Relaxed structures from a DFT study of the aqueous equilibrium [Hf(C3H2O4)(OH)4]²⁻ + C3H4O4 ⇌ [Hf(C3H2O4)2(OH)2]²⁻ + 2 H2O; ligand, in any protonation state: malonate

They can include metastable forms and fragments. Learned potentials proposed many of the starting structures.

A dissolved species (6 C, 6 H, 1 Hf and 10 O atoms, charge -2, singlet), relaxed in B3LYP-D4 in a continuum of water:
23
pbc="F F F"
Hf -0.513 0.693 1.157
O -1.589 1.741 -0.352
C -1.406 2.004 -1.607
O -2.118 2.801 -2.229
C -0.288 1.259 -2.326
C 1.057 1.203 -1.605
O 1.042 0.985 -0.336
O 2.102 1.337 -2.257
H -0.155 1.668 -3.333
H -0.625 0.212 -2.423
O -0.916 -1.141 0.054
C -0.281 -2.243 -0.146
O -0.74 -3.176 -0.82
C 1.118 -2.37 0.454
C 1.293 -1.837 1.871
O 1.912 -2.502 2.709
O 0.802 -0.668 2.134
H 1.781 -1.765 -0.19
H 1.453 -3.411 0.403
O 0.171 2.24 2.247
O -2.18 0.426 2.254
H 1.069 2.59 2.317
H -2.99 -0.048 2.026

A dissolved species (6 C, 8 H, 1 Hf and 11 O atoms, charge -2, singlet), relaxed in B3LYP-D4 in a continuum of water:
26
pbc="F F F"
Hf 0.344 1.152 -0.348
O -1.148 0.282 1.005
C -1.128 -0.542 1.99
O -2.15 -0.88 2.609
C 0.209 -1.16 2.385
C 1.44 -0.264 2.329
O 1.534 0.592 1.37
O 2.326 -0.403 3.185
H 0.395 -1.976 1.664
H 0.13 -1.615 3.379
O -1.111 0.606 -1.879
C -1.645 -0.481 -2.312
O -2.416 -0.507 -3.285
C -1.331 -1.772 -1.569
C 0.137 -1.977 -1.214
O 0.789 -0.966 -0.771
O 0.64 -3.107 -1.338
H -1.879 -1.727 -0.611
H -1.706 -2.633 -2.133
O 1.705 1.468 -1.842
O 1.577 3.006 0.471
O -0.862 2.818 -0.351
H 1.814 0.791 -2.523
H 1.56 3.779 -0.115
H 2.515 2.82 0.643
H -1.739 2.694 -0.74

A dissolved species (6 C, 6 H, 1 Hf and 10 O atoms, charge -2, singlet), relaxed in B3LYP-D4 in a continuum of water:
23
pbc="F F F"
Hf -1.098 -0.566 0.751
O 0.525 -1.409 1.841
C 1.758 -1.711 1.584
O 2.458 -2.367 2.363
C 2.35 -1.192 0.279
C 1.494 -1.387 -0.971
O 0.233 -1.152 -0.869
O 2.037 -1.729 -2.031
H 3.344 -1.623 0.123
H 2.465 -0.1 0.403
O -2.215 0.534 -0.689
C -2.007 1.584 -1.418
O -2.905 2.13 -2.069
C -0.582 2.12 -1.487
C 0.151 2.256 -0.155
O 0.863 3.25 0.05
O 0.019 1.299 0.697
H -0.569 3.076 -2.021
H -0.004 1.389 -2.08
O -2.218 -2.216 0.453
O -2.039 -0.012 2.439
H -2.299 -2.731 -0.36
H -1.76 0.557 3.167

A dissolved species (6 C, 6 H, 1 Hf and 10 O atoms, charge -2, singlet), relaxed in B3LYP-D4 in a continuum of water:
23
pbc="F F F"
Hf 1.19 -0.068 -0.154
O -0.806 0.191 -0.961
C -1.543 1.186 -1.316
O -2.739 1.069 -1.618
C -0.877 2.557 -1.404
C 0.069 2.925 -0.267
O 0.925 2.031 0.112
O 0.022 4.055 0.231
H -1.639 3.336 -1.521
H -0.263 2.539 -2.322
O 0.142 -0.347 1.73
C -0.593 -1.273 2.241
O -1.043 -1.222 3.394
C -0.944 -2.464 1.35
C 0.194 -3.026 0.507
O 0.368 -4.248 0.44
O 0.926 -2.181 -0.146
H -1.392 -3.261 1.952
H -1.707 -2.099 0.639
O 1.906 -0.117 -2.047
O 2.992 0.04 0.718
H 1.362 -0.311 -2.823
H 3.451 0.689 1.265

A dissolved species (6 C, 6 H, 1 Hf and 10 O atoms, charge -2, singlet), relaxed in B3LYP-D4 in a continuum of water:
23
pbc="F F F"
Hf 0.526 1.263 -0.497
O -0.897 0.574 1
C -0.812 -0.1 2.093
O -1.795 -0.379 2.794
C 0.569 -0.602 2.506
C 1.725 0.372 2.318
O 1.8 1.001 1.189
O 2.566 0.513 3.214
H 0.784 -1.469 1.856
H 0.544 -0.955 3.543
O -0.982 0.937 -1.966
C -1.601 -0.098 -2.441
O -2.343 -0.033 -3.427
C -1.415 -1.423 -1.713
C 0.022 -1.795 -1.355
O 0.779 -0.862 -0.894
O 0.398 -2.968 -1.49
H -1.954 -1.33 -0.753
H -1.88 -2.232 -2.287
O 2.086 1.724 -1.683
O -0.07 3.166 -0.218
H 2.874 1.201 -1.879
H -0.924 3.495 0.09

A dissolved species (6 C, 8 H, 1 Hf and 11 O atoms, charge -2, singlet), relaxed in B3LYP-D4 in a continuum of water:
26
pbc="F F F"
Hf -1.207 0.173 -1.003
O 0.975 0.151 -0.884
C 1.979 -0.291 -0.218
O 3.108 0.22 -0.261
C 1.756 -1.539 0.651
C 2.044 -2.801 -0.149
O 3.096 -3.421 -0.016
O 1.135 -3.199 -1.008
H 2.445 -1.509 1.501
H 0.717 -1.554 1.003
O -1.06 2.29 -0.554
C -0.722 2.99 0.476
O -0.873 4.218 0.534
C -0.072 2.258 1.646
C -0.732 0.953 2.083
O -1.151 0.157 1.162
O -0.814 0.688 3.291
H 0.02 2.932 2.504
H 0.948 1.99 1.317
O -1.115 0.637 -2.964
O -0.978 -1.897 -1.154
O -3.229 0.062 -0.848
H 0.245 -2.625 -1.039
H -0.961 1.501 -3.369
H -1.75 -2.476 -1.078
H -3.804 0.093 -1.625

A dissolved species (6 C, 6 H, 1 Hf and 10 O atoms, charge -2, singlet), relaxed in B3LYP-D4 in a continuum of water:
23
pbc="F F F"
Hf -0.902 0.989 0.188
O -2.078 -0.306 -1.021
C -1.839 -1.216 -1.912
O -2.733 -1.734 -2.59
C -0.394 -1.671 -2.079
C 0.653 -0.563 -2.165
O 0.538 0.426 -1.346
O 1.58 -0.663 -2.981
H -0.31 -2.334 -2.946
H -0.146 -2.256 -1.175
O -0.24 -0.768 1.288
C 0.862 -1.122 1.854
O 1 -2.195 2.456
C 2.054 -0.175 1.726
C 1.756 1.308 1.913
O 0.73 1.794 1.29
O 2.501 2.004 2.612
H 2.425 -0.289 0.692
H 2.852 -0.484 2.41
O -1.218 2.721 -0.796
O -2.371 1.215 1.555
H -1.562 3.552 -0.443
H -3.159 1.768 1.469

A dissolved species (6 C, 6 H, 1 Hf and 10 O atoms, charge -2, singlet), relaxed in B3LYP-D4 in a continuum of water:
23
pbc="F F F"
Hf 0.607 0.415 -0.803
O 1.954 -1.208 -0.527
C 2.445 -1.859 0.481
O 3.41 -2.622 0.373
C 1.756 -1.681 1.827
C 1.457 -0.241 2.241
O 0.98 0.548 1.342
O 1.648 0.106 3.415
H 2.334 -2.183 2.611
H 0.776 -2.185 1.746
O -0.867 1.939 -0.561
C -2.15 1.986 -0.403
O -2.742 3.016 -0.059
C -2.945 0.721 -0.705
C -2.382 -0.586 -0.153
O -1.11 -0.77 -0.245
O -3.154 -1.428 0.324
H -2.944 0.613 -1.805
H -3.983 0.847 -0.38
O 0.23 -0.16 -2.714
O 1.969 1.825 -1.222
H 1.923 2.783 -1.33
H 0.789 0.122 -3.451

A dissolved species with 12 outer waters (6 C, 30 H, 1 Hf and 22 O atoms, charge -2, singlet), relaxed in B3LYP-D4 in a continuum of water:
59
pbc="F F F"
Hf -0.604 -0.608 0.397
O -1.763 -0.105 -1.29
C -1.508 0.231 -2.513
O -2.234 1.002 -3.153
C -0.28 -0.385 -3.161
C 1.022 -0.216 -2.384
O 0.971 -0.198 -1.107
O 2.093 -0.128 -3.017
H -0.157 -0.005 -4.181
H -0.455 -1.474 -3.219
O -0.272 -2.647 -0.228
C 0.702 -3.483 -0.154
O 0.66 -4.607 -0.681
C 1.976 -3.059 0.57
C 1.815 -2.145 1.772
O 2.516 -2.309 2.782
O 0.958 -1.187 1.683
H 2.566 -2.486 -0.17
H 2.56 -3.945 0.842
O -0.386 1.309 1.041
O -2.16 -1.133 1.558
H 0.278 1.553 1.722
H -2.948 -0.567 1.727
O -4.271 0.621 2.045
H -4.412 0.743 2.996
H -3.771 1.425 1.753
O -3.817 2.567 -1.513
H -3.298 1.967 -2.103
H -4.693 2.159 -1.455
O 1.691 1.731 2.849
H 1.859 2.551 3.337
H 1.626 1.011 3.531
O 4.405 -0.53 -1.467
H 4.177 -0.026 -0.664
H 3.613 -0.402 -2.036
O 2.991 1.145 0.4
H 2.265 0.716 -0.096
H 2.611 1.331 1.284
O 2.221 -0.126 -5.772
H 3.167 -0.055 -5.968
H 2.169 -0.127 -4.787
O -2.759 2.674 1.04
H -1.897 2.184 1.048
H -3.09 2.607 0.111
O -1.252 -1.037 4.203
H -1.872 -0.426 4.628
H -1.548 -1.081 3.26
O -1.445 -4.895 -2.457
H -0.699 -4.807 -1.815
H -1.182 -5.622 -3.041
O -1.209 5.004 0.393
H -0.58 4.454 -0.124
H -1.844 4.335 0.723
O 1.443 -0.372 4.578
H 0.486 -0.58 4.469
H 1.889 -1.052 4.025
O 0.311 3.055 -0.961
H 1.279 3.074 -0.974
H 0.087 2.378 -0.273

A dissolved species with 12 outer waters (6 C, 30 H, 1 Hf and 22 O atoms, charge -2, singlet), relaxed in B3LYP-D4 in a continuum of water:
59
pbc="F F F"
Hf -0.427 0.088 0.334
O -1.756 0.786 -1.151
C -1.619 1.248 -2.349
O -2.322 2.17 -2.785
C -0.574 0.595 -3.238
C 0.808 0.407 -2.62
O 0.891 0.189 -1.362
O 1.812 0.432 -3.355
H -0.487 1.137 -4.185
H -0.941 -0.423 -3.463
O -0.808 -1.985 -0.2
C -0.126 -3.08 -0.149
O -0.607 -4.177 -0.465
C 1.336 -2.992 0.275
C 1.639 -2.053 1.431
O 2.394 -2.402 2.346
O 1.099 -0.879 1.394
H 1.884 -2.593 -0.598
H 1.725 -3.992 0.491
O 0.219 1.942 0.925
O -1.921 0.115 1.734
H -0.511 2.486 1.286
H -2.258 1.024 1.889
O 3.862 1.923 0.203
H 3.175 2.465 -0.249
H 3.475 1.777 1.096
O 1.997 -0.36 4.304
H 2.231 -1.081 3.679
H 1.012 -0.365 4.299
O -2.344 2.918 1.703
H -2.805 3.152 0.858
H -2.659 3.556 2.36
O 4.127 -0.081 -1.744
H 4.033 0.568 -1.011
H 3.338 0.077 -2.304
O -0.8 -0.471 4.197
H -1.271 0.089 4.832
H -1.2 -0.254 3.318
O 2.413 1.868 2.612
H 2.301 1.088 3.203
H 1.59 1.893 2.068
O 1.657 0.778 -6.091
H 2.565 0.645 -6.4
H 1.708 0.658 -5.113
O 0.815 -6.542 -0.328
H 0.313 -5.695 -0.378
H 0.226 -7.2 -0.726
O -3.583 -2.288 -0.817
H -3.901 -2.008 0.069
H -2.61 -2.229 -0.723
O -3.566 3.522 -0.69
H -4.497 3.251 -0.676
H -3.166 3.013 -1.437
O 1.683 3.3 -0.901
H 1.676 4.235 -0.649
H 1.092 2.85 -0.239
O -4.135 -1.43 1.8
H -4.878 -0.814 1.891
H -3.324 -0.852 1.803
